β-Zn2P2O7 by DFT (r2SCAN) -> formation energy -2.18 eV/atom; vs lab value: Zn2P2O7 (C2/c): formation enthalpy -600 kcal/mol, or -2.365 eV/atom (single crystal, 298.15 K)
MAX-phase Mo2GaC by DFT (LDA) -> formation energy -0.19 eV/atom